| Compound | Case | Functional | Remark | Lowest single-hop barrier (charge -1, F moves to another place) [eV] |
|---|---|---|---|---|
| F_i in amorphous InGaZnO4 with a low mass density of 5.24 g/cm³ | mean across sites | DFT-r2SCAN | a learned potential made the glass; not checked against measurements; a lower hop is often missed; one hop doesn't show how mobile it is | 0.92 |